Simulation summary

Calculations on ordered In₀.₅Al₀.₅N (P3m1) (biaxially strained by +1% in the (0001) plane) with LAK yield an average volume per atom of 13.4 Å^3/atom.
Calculations on KCsGe₂Br₆ (Pm) with PET-OMAD-S (machine-learned potential) yield an average volume per atom of 34.4 Å^3/atom.
With GGA-PBE, we obtain for Mo₅TaN₆ (P3m1) an average volume per atom of 12.2 Å^3/atom.
With GGA-PBEsol, we obtain for Sn₃Mg₅Rb₂ (I4/mmm) an average volume per atom of 29.5 Å^3/atom.
With vdW-DF-C09, we obtain for NbMoHfN₃ (Imm2) an average volume per atom of 10.9 Å^3/atom.
With PET-MAD-S 1.6 (machine-learned potential), we obtain for Ni₃PtSi₄ (Pm) (biaxially strained by +0.5% in the (001) plane) an average volume per atom of 12.8 Å^3/atom.
With RPBE, we obtain for Ni2CuZn3 (P4/mmm) an average volume per atom of 12.8 Å^3/atom.
With PET-OMat-S (machine-learned potential), we obtain for CuAg₂Co (Pmm2) (biaxially strained by +3% in the (001) plane) an average volume per atom of 15.2 Å^3/atom.
With GGA-PBEsol, we obtain for SnBaCs₂I₆ (P4/m) (biaxially strained by +1% in the (001) plane) an average volume per atom of 50.6 Å^3/atom.
With SevenNet-l3i5 (machine-learned potential), we obtain for Ni₂CoMn (Pmmm) (-1% [100] uniaxial strain) an average volume per atom of 11.3 Å^3/atom.
Calculations on Al₂InN₃ (Cmc2₁) with GGA-PBEsol yield an average volume per atom of 11.9 Å^3/atom.
Calculations on ordered Hf₀.₂₅Zr₀.₇₅O₂ (Immm) with r²SCAN yield an average volume per atom of 12.8 Å^3/atom.
Calculations on CuGdSb₂ (P4/nmm) (biaxially strained by -1.5% in the (100) plane) with GGA-PBE yield an average volume per atom of 23.0 Å^3/atom.
With GGA-PBE, we obtain for CuPbOS (Pmmm) an average volume per atom of 18.4 Å^3/atom.
With GGA-PBEsol, we obtain for ScAl2BN4 (Cm) (at 6 GPa) an average volume per atom of 8.9 Å^3/atom.
Calculations on HfSiGe₂ (P4̄m2) with GGA-PBEsol (remark: doubtful: two programs disagree under PBEsol) yield an average volume per atom of 24.2 Å^3/atom.